Task: estimate the PBEsol result for Na₂Li₂OTe [R3m].
Answer: ΔEf -1.02 eV atom⁻¹

Task: estimate the r2SCAN result for ZrTiTe₄ [P3̄m1] (remark: doubtful: it includes the strain energy of another functional's geometry).
Answer: ΔEf -0.93 eV atom⁻¹

Q: What does LDA give for In₅AlN₆ [R3] (remark: doubtful: it includes the strain energy of another functional's geometry)?
A: The ΔEf is -0.44 eV atom⁻¹.

Q: What does r2SCAN give for MoCo₃Ge₄ [R3] (remark: doubtful: it includes the strain energy of another functional's geometry)?
A: The ΔEf is 0.00 eV atom⁻¹.

Task: estimate the MACE-MPA-0 (machine-learned potential) result for RbAuTe₂ [P6₃/mmc].
Answer: ΔEf -0.29 eV atom⁻¹

Task: estimate the PET-MAD-S 1.6 (machine-learned potential) result for TiTaRu2 [P4/mmm].
Answer: ΔEf -0.62 eV atom⁻¹

Task: estimate the MACE-MPA-0 (machine-learned potential) result for Co₂NiCu₃ [P3̄m1].
Answer: ΔEf 0.05 eV atom⁻¹

Q: What does PBE give for K₂LiOs₂O₆ [R3̄]?
A: The ΔEf is -1.25 eV atom⁻¹.

Task: estimate the SevenNet-l3i5 (machine-learned potential) result for PbTiO2Te [P4/mmm].
Answer: ΔEf -1.28 eV atom⁻¹

Task: estimate the LDA result for CaNi₅ [P6/mmm] (remark: doubtful).
Answer: ΔEf -0.06 eV atom⁻¹

Q: What does LDA give for Ti₄CrN₅ [I4/m] (remark: doubtful: it includes the strain energy of another functional's geometry)?
A: The ΔEf is -1.82 eV atom⁻¹.

Task: estimate the LDA result for Ru₂GeSi [Pmn2₁] (remark: doubtful: it includes the strain energy of another functional's geometry).
Answer: ΔEf -0.39 eV atom⁻¹